First-principles data

With HSE06, we obtain for the (11-20) facet of InAlPAs [No. 160] (12.4 Å thin film) a computed smallest direct gap of 1.893 eV.

Calculations on a neutral vacant C site (Va<sub>C</sub>) (site 1 of 5) in TaSi<sub>4</sub>C<sub>5</sub> [No. 156] (40-atom supercell) with PBE yield a density of states within about 0.4 eV of the Fermi level of 0.178 states/eV per atom.